DFT results

* NiAs-type titanium arsenide: r2SCAN+rVV10 theoretical bandgap energy 0.00 eV
* BiMgPt (space group F4̄3m, cubic): the relaxation of a second structure type (r2SCAN) theoretical Kohn–Sham gap of the PbFCl-type phase 0.00 eV